Relaxed structures from a DFT study of the reaction AlH(CH3)2* → Al(CH3)2* + H* on Al/Ni-terminated NiAl(110) precovered with 3.0 (EtCp) per nm²

They can include metastable forms and reference structures, such as a clean host or a free molecule. Learned potentials proposed many of the starting structures, and made any amorphous part.

A slab (Al56C35H45Ni56), relaxed in rev-vdW-DF2 with the first 56 atoms held:
192
Lattice="14.112 0 0 -4.704 11.6418 0 0 0 27.5" pbc="T T F"
Ni 0 0 6
Ni 7.056 0 6
Al 4.704 0.832 6
Al 11.76 0.832 6
Ni 2.352 1.663 6
Ni 9.408 1.663 6
Al 0 2.495 6
Al 7.056 2.495 6
Ni 4.704 3.326 6
Ni 11.76 3.326 6
Al 2.352 4.158 6
Al 9.408 4.158 6
Ni 0 4.989 6
Ni 7.056 4.989 6
Al -2.352 5.821 6
Al 4.704 5.821 6
Ni 2.352 6.652 6
Ni 9.408 6.652 6
Al 0 7.484 6
Al 7.056 7.484 6
Ni -2.352 8.316 6
Ni 4.704 8.316 6
Al 2.352 9.147 6
Al 9.408 9.147 6
Ni 0 9.979 6
Ni 7.056 9.979 6
Al -2.352 10.81 6
Al 4.704 10.81 6
Ni 3.528 0 8.037
Ni 10.584 0 8.037
Al 1.176 0.832 8.037
Al 8.232 0.832 8.037
Ni 5.88 1.663 8.037
Ni 12.936 1.663 8.037
Al 3.528 2.495 8.037
Al 10.584 2.495 8.037
Ni 1.176 3.326 8.037
Ni 8.232 3.326 8.037
Al -1.176 4.158 8.037
Al 5.88 4.158 8.037
Ni 3.528 4.989 8.037
Ni 10.584 4.989 8.037
Al 1.176 5.821 8.037
Al 8.232 5.821 8.037
Ni -1.176 6.652 8.037
Ni 5.88 6.652 8.037
Al 3.528 7.484 8.037
Al 10.584 7.484 8.037
Ni 1.176 8.316 8.037
Ni 8.232 8.316 8.037
Al -1.176 9.147 8.037
Al 5.88 9.147 8.037
Ni -3.528 9.979 8.037
Ni 3.528 9.979 8.037
Al 1.176 10.81 8.037
Al 8.232 10.81 8.037
Al 4.724 0.837 9.99
Ni 9.415 6.612 10.022
Ni 4.731 8.301 10.017
Al 9.394 9.126 9.998
Ni 7.054 9.957 10.004
Al -2.358 10.8 10.036
Al 4.71 10.803 10.027
Ni 0 0.009 10.066
Ni 7.1 0.012 10.075
Al 11.771 0.809 10.065
Ni 2.338 1.668 10.06
Al 0.028 2.499 10.082
Al 7.095 2.483 10.098
Ni 11.763 3.269 10.112
Ni 4.734 3.36 10.063
Al 2.366 4.145 10.107
Al 9.433 4.139 10.053
Ni 0.018 4.99 10.101
Ni 7.045 4.957 10.085
Al 4.731 5.824 10.069
Al 11.752 5.794 10.091
Ni 2.354 6.646 10.062
Al 0.001 7.482 10.132
Al 7.041 7.472 10.075
Ni -2.333 8.283 10.088
Al 2.333 9.138 10.062
Ni -0.001 9.961 10.071
Ni 9.406 1.653 10.153
Ni 3.592 0.035 11.896
Ni 5.858 1.607 11.937
Ni -3.611 9.931 11.908
Ni 3.578 9.97 11.93
Ni 13.007 1.605 12.039
Al 8.19 5.897 12.022
Al 3.561 7.545 12.02
Ni 8.255 8.342 11.968
Ni 5.833 11.609 11.953
Al 3.546 2.464 12.067
Ni 8.31 3.356 12.057
Al -1.196 4.151 12.055
Ni 3.618 4.992 12.051
Ni 10.521 4.958 12.132
Al 1.226 5.828 12.096
Ni -1.234 6.582 12.139
Ni 5.879 6.649 12.144
Al 10.537 7.481 12.074
Al -1.249 9.248 12.12
Al 5.906 9.166 12.149
Al 1.207 10.795 12.103
Al 8.186 10.77 12.114
Al 1.252 0.704 12.178
Al 10.651 2.416 12.209
Ni 1.18 3.361 12.191
Al 5.949 4.049 12.232
Ni 1.263 8.283 12.177
Al 8.182 0.739 12.506
H 8.48 3.6 13.831
C -0.237 2.921 13.942
C 9.611 3.756 13.864
H 3.791 5.033 13.93
C 4.902 5.122 14.024
C -0.599 1.499 14.05
C -0.402 6.526 14.076
C 0.876 7.292 14.114
C -1.481 7.468 14.115
C 0.515 8.693 14.111
C -0.939 8.822 14.159
C 1.156 3.047 14.336
H -0.986 3.658 14.272
H 9.389 5.952 14.334
C 5.535 6.407 14.314
H 12.529 1.201 14.411
C 10.033 5.071 14.35
H 4.984 7.346 14.369
C 0.597 0.82 14.534
H -2.48 7.226 14.471
H 1.175 9.446 14.544
H 3.63 1.129 14.56
C 10.418 2.793 14.619
H -0.48 5.547 14.551
C 7.993 0.724 14.657
H 10.225 1.727 14.671
H 1.606 3.972 14.694
C 5.665 4.12 14.728
H -1.43 9.625 14.711
C 1.611 1.757 14.776
H 8.173 1.801 14.759
H 5.4 3.066 14.788
H 2.339 5.835 14.79
H -4.084 11.414 14.831
H 2.85 7.519 14.907
H 5.758 0.789 15.027
C 1.987 6.846 15.044
H 5.34 11.442 15.054
C 6.707 0.287 15.207
C 6.619 6.139 15.194
C 4.266 11.448 15.25
C 2.953 1.486 15.37
C 10.986 4.868 15.375
C 6.687 4.767 15.471
C 11.212 3.494 15.553
H 7.263 6.904 15.633
H 3.382 2.439 15.725
H 8.312 3.448 16.034
H 11.405 5.649 16.011
C 3.624 10.521 16.039
C 2.212 10.843 16.027
H -2.137 11.126 16.163
H 12.678 2.122 16.363
C 2.948 0.459 16.505
C 7.576 4.126 16.498
C 1.537 6.855 16.511
H 3.892 8.438 16.518
H 5.358 9.415 16.585
H 1.444 10.319 16.599
C 11.973 2.896 16.704
H 0.698 6.161 16.673
H 1.208 7.86 16.818
C 4.281 9.425 16.823
H 3.966 0.303 16.891
H 8.17 4.917 16.986
H 6.255 2.49 17.095
H 12.585 3.684 17.176
H 2.362 6.546 17.17
H 2.31 0.791 17.337
H 10.413 1.484 17.305
C 6.791 3.334 17.553
C 11.026 2.284 17.749
H 10.34 3.046 18.149
H 6.055 3.975 18.061
H 7.471 2.917 18.31
C 4.087 9.58 18.338
H 11.592 1.855 18.589
H 3.019 9.571 18.603
H 4.508 10.534 18.688
H 4.578 8.762 18.887
